Calculated properties

With LDA, we obtain for the (0001) facet of rhombohedral Sb (#166) (14.7 Å thick) (remark: doubtful: the k-mesh, or the interpolation on it, may be too coarse) an E_vac − EF of 4.45 eV. In experiments on Sb (R-3m), the work function is 4.7 eV. With PBEsol, we obtain for a 2D form of Bi3SbTe3Se3 an E_form of -0.23 eV per atom. Calculations on Ce2ZrS6 (P-3m1) with PBEsol yield a calculated electronic gap between occupied and empty levels of 0.132 eV. With PBEsol, we obtain for BaSr2Sc2S6 (#107) a directionally averaged hole effective mass (harmonic mean) of 0.579 m0. Calculations on NaCl-type HfC with PBE yield an E_form of -1.01 eV per atom. In experiments on it, the formation enthalpy is -218.8 kJ/mol. Calculations on the (100) facet of Cd5S3Te2 (#119) (6.6 Å thick) with PET-OMat-S (machine-learned potential) yield a specific surface energy of 0.28 J/m^2. With optB88-vdW, we obtain for a 2D form of SnPtSe4 (#10) (1 ML) an E_vac − E_CBM of 4.92 eV. With PBE, we obtain for In2SbAs (#115) an E_mix (ref. InAs and InSb, both F-43m) of 20.90 meV atom⁻¹. With LDA, we obtain for bismuth replacing mercury in Ba2CuHgS4 (#123) (substituted fraction x = 1/4) (remark: doubtful) a DOS within ~0.4 eV of EF of 0.212 states/eV per atom. With PBE, we obtain for Zn4S2SeTe (#8) an a of 13.34 Å, a b of 4.030 Å, a unit-cell parameter c of 6.970 Å, a crystal density of 4.793 g/cc, a mean NN distance of 2.412 Å and a lattice angle β of the conventional cell of 100.2 deg. Calculations on the (10-10) surface of MgS (P63mc) (3.5 Å film) with r²SCAN (remark: doubtful: it includes the strain energy of another functional's geometry) yield a specific surface energy of 0.83 J/m^2. With PBE, we obtain for phosphorus replacing arsenic in SrNi2As2 (#139) (with 25% phosphorus and +3% equibiaxial strain parallel to (001) in the ordered crystal's frame) an a of 4.279 Å, a unit-cell parameter c of 9.952 Å, an average bond length at the dopant site (4 nearest neighbors) of 2.241 Å and a relative variation of the volume per atom of -2.004 %.